Compound & Symmetry & System & Theory & Result \\
\hline
cubic Pa$_{3}$P$_{4}$ & I$\bar{4}$3d & neutral Vac$_\text{Pa}$, 28-atom cell, Pa-rich & PBEsol & formation energy 4.32 eV \\
orthorhombic CaCs$_{2}$ClI$_{3}$(010) surface & Immm & 9.1 Å film & HSE06 & mean distance to the nearest neighbour 3.230 Å; distance between the film's outermost nuclei 6.631 Å; shortest distance between two atoms 2.706 Å \\
Sc2Sn3Bi & I41/amd & neutral Bi-on-Sc antisite, 24-atom cell & HISS & density of states within about 0.4 eV of the Fermi level 0.390 states/eV per atom \\
cubic ZnNiHfMg & F$\bar{4}$3m & Cd$_\text{Mg}$, 1 in 8 & optB86b-vdW & density of states within about 0.4 eV of the Fermi level 0.529 states/eV per atom \\